{"formula": "amorphous 2:3:1 indium-gallium-zinc oxide", "case": "H atom (of a hydroxyl; nearest O at 0.974 and 2.02 Å; its O has In at 2.20 Å (which has 6 O), In at 2.22 Å (6 O)) at interstitial H (charge +1; as a hydroxyl; nearest metals Ga at 2.6 Å, In at 2.7 Å, In at 2.7 Å, Zn at 3.2 Å and Ga at 3.2 Å)", "xc": "LAK on r2SCAN geometries", "remark": "such values missed their lab check, which had only other elements; a learned potential made the glass; includes a lasting rearrangement of the glass", "nuclear quadrupole coupling constant C_Q of ²H [MHz]": 0.273, "EFG asymmetry parameter η": 0.06}
{"formula": "amorphous Ga-Zn oxide (Ga:Zn = 5:1)", "case": "H atom (neighbours Ga at 1.69 Å (which has 4 O), Zn at 1.74 Å (4 O); nearest O at 2.44 and 2.53 Å) at an O vacancy holding two H (charge 0; as two H on metals; the missing O was bonded to 3 Ga; nearest metals Ga at 1.8 Å, Ga at 2.1 Å, Ga at 2.2 Å, Ga at 3.1 Å and Zn at 3.4 Å)", "xc": "HSE06 on r2SCAN geometries", "remark": "such values missed their lab check, which had only other elements; a learned potential made the glass", "nuclear quadrupole coupling constant C_Q of ²H [MHz]": 0.047, "EFG asymmetry parameter η": 0.82}
{"formula": "amorphous 1:4:1 indium-gallium-zinc oxide", "case": "H atom (neighbours Ga at 1.55 Å (which has 3 O), Ga at 2.16 Å (5 O); nearest O at 2.58 and 2.63 Å) at an O vacancy holding one H (charge +1; as H on metal; the missing O was bonded to 1 In and 3 Ga; nearest metals Ga at 1.9 Å, Ga at 2.1 Å, Ga at 2.5 Å, In at 2.5 Å and Ga at 3.2 Å)", "xc": "HSE06 on r2SCAN geometries", "remark": "such values missed their lab check, which had only other elements; a learned potential made the glass", "nuclear quadrupole coupling constant C_Q of ²H [MHz]": 0.089, "EFG asymmetry parameter η": 0.06}
{"formula": "amorphous In-Ga-O with In:Ga = 1:2", "case": "H atom (neighbours Ga at 1.54 Å (which has 3 O), Ga at 2.11 Å (5 O); nearest O at 2.37 and 2.42 Å) at an O vacancy with one H 4.3 Å away (charge +1; as H on metal; the missing O was bonded to 1 In and 2 Ga; the metals nearest to the vacant site are Ga at 1.9 Å, In at 2.0 Å, Ga at 2.3 Å, In at 2.9 Å and Ga at 3.5 Å)", "xc": "LAK on r2SCAN geometries", "remark": "such values missed their lab check, which had only other elements; a learned potential made the glass", "nuclear quadrupole coupling constant C_Q of ²H [MHz]": 0.090, "EFG asymmetry parameter η": 0.22}
{"formula": "amorphous In-Ga-Zn oxide (In:Ga:Zn = 5:1:3)", "case": "H atom (neighbours Zn at 1.66 Å (which has 3 O), Zn at 1.77 Å (4 O); nearest O at 2.76 and 2.82 Å) at an O vacancy holding one H (charge -1; as H on metal; the missing O was bonded to 2 In and 2 Zn; nearest metals Zn at 1.7 Å, Zn at 2.0 Å, In at 2.3 Å, In at 2.4 Å and Ga at 3.5 Å)", "xc": "LAK on r2SCAN geometries", "remark": "such values missed their lab check, which had only other elements; a learned potential made the glass; it may ionize in a larger cell; metals trap two of the electrons, and in HSE06 such forms are almost never as stable as charge +1", "nuclear quadrupole coupling constant C_Q of ²H [MHz]": 0.061, "EFG asymmetry parameter η": 0.34}
{"formula": "amorphous Ga-Zn-O with Ga:Zn = 1:5", "case": "H atom (of a hydroxyl; nearest O at 0.993 and 2.90 Å; its O has Zn at 2.03 Å (which has 4 O), Zn at 2.07 Å (5 O), Zn at 2.24 Å (4 O)) at interstitial H (charge -1; as a hydroxyl; nearest metals Zn at 2.2 Å, Zn at 2.3 Å, Zn at 2.3 Å, Zn at 2.4 Å and Zn at 2.5 Å)", "xc": "DFT-r2SCAN", "remark": "such values missed their lab check, which had only other elements; a learned potential made the glass; it may ionize in a larger cell; metals trap two of the electrons, and in HSE06 such forms are almost never as stable as charge +1", "nuclear quadrupole coupling constant C_Q of ²H [MHz]": 0.223, "EFG asymmetry parameter η": 0.06}
{"formula": "amorphous 1:3:6 indium-gallium-zinc oxide", "case": "H atom (neighbours Zn at 1.63 Å (which has 3 O), Zn at 1.72 Å (3 O); nearest O at 2.50 and 2.62 Å) at interstitial H (charge -1; as H on metal; nearest metals Zn at 1.6 Å, Zn at 1.7 Å, Zn at 2.8 Å, Zn at 2.8 Å and Ga at 2.9 Å)", "xc": "HSE06 on r2SCAN geometries", "remark": "such values missed their lab check, which had only other elements; a learned potential made the glass; usually not the lowest form at this charge; includes a lasting rearrangement of the glass", "nuclear quadrupole coupling constant C_Q of ²H [MHz]": 0.057, "EFG asymmetry parameter η": 0.60}
{"formula": "amorphous 3:1:2 indium-gallium-zinc oxide", "case": "H atom (neighbours In at 1.87 Å (which has 4 O), In at 1.90 Å (5 O); nearest O at 2.32 and 2.37 Å) at an O vacancy with one H 3.6 Å away (charge -1; as H on metal; the missing O was bonded to 3 In and 1 Ga; the metals nearest to the vacant site are Zn at 1.5 Å, Ga at 1.6 Å, In at 2.5 Å, Zn at 2.8 Å and Zn at 3.5 Å)", "xc": "LAK on r2SCAN geometries", "remark": "such values missed their lab check, which had only other elements; a learned potential made the glass; it may ionize in a larger cell; metals trap two of the electrons, and in HSE06 such forms are almost never as stable as charge +1", "nuclear quadrupole coupling constant C_Q of ²H [MHz]": 0.052, "EFG asymmetry parameter η": 0.44}
{"formula": "am-Ga2O3", "case": "H atom (of a hydroxyl; nearest O at 0.976 and 2.17 Å; its O has Ga at 1.88 Å (which has 4 O), Ga at 1.94 Å (5 O)) at interstitial H (charge +1; as a hydroxyl; nearest metals Ga at 2.4 Å, Ga at 2.5 Å, Ga at 3.0 Å, Ga at 3.1 Å and Ga at 3.2 Å)", "xc": "LAK on r2SCAN geometries", "remark": "such values missed their lab check, which had only other elements; a learned potential made the glass", "nuclear quadrupole coupling constant C_Q of ²H [MHz]": 0.263, "EFG asymmetry parameter η": 0.09}
{"formula": "amorphous In-Ga-O with In:Ga = 2:1", "case": "H atom (of a hydroxyl; nearest O at 0.985 and 1.74 Å; its O has In at 2.17 Å (which has 6 O), In at 2.29 Å (5 O), In at 2.38 Å (6 O)) at interstitial H (charge -1; as a hydroxyl; nearest metals In at 2.4 Å, Ga at 2.4 Å, In at 2.6 Å, In at 2.6 Å and In at 3.1 Å)", "xc": "DFT-r2SCAN", "remark": "such values missed their lab check, which had only other elements; a learned potential made the glass; metals trap two of the electrons, and in HSE06 such forms are almost never as stable as charge +1; includes a lasting rearrangement of the glass", "nuclear quadrupole coupling constant C_Q of ²H [MHz]": 0.231, "EFG asymmetry parameter η": 0.07}
{"formula": "amorphous In-Zn oxide (In:Zn = 1:3)", "case": "H atom (of a hydroxyl; nearest O at 0.999 and 1.66 Å; its O has Zn at 1.94 Å (which has 4 O), In at 2.06 Å (6 O)) at interstitial H (charge +1; as a hydroxyl; nearest metals Zn at 2.3 Å, Zn at 2.5 Å, In at 2.6 Å, In at 2.9 Å and Zn at 2.9 Å)", "xc": "DFT-r2SCAN", "remark": "such values missed their lab check, which had only other elements; a learned potential made the glass; includes a lasting rearrangement of the glass", "nuclear quadrupole coupling constant C_Q of ²H [MHz]": 0.193, "EFG asymmetry parameter η": 0.09}
{"formula": "amorphous Ga-Zn-O with Ga:Zn = 2:1", "case": "H atom (neighbours Zn at 1.63 Å (which has 3 O), Ga at 1.87 Å (4 O); nearest O at 2.45 and 2.45 Å) at interstitial H (charge -1; as H on metal; nearest metals Zn at 1.6 Å, Ga at 1.9 Å, Ga at 2.9 Å, Ga at 2.9 Å and Ga at 3.0 Å)", "xc": "LAK on r2SCAN geometries", "remark": "such values missed their lab check, which had only other elements; a learned potential made the glass; usually not the lowest form at this charge; the sign means little, as η is near 1", "nuclear quadrupole coupling constant C_Q of ²H [MHz]": 0.044, "EFG asymmetry parameter η": 0.89}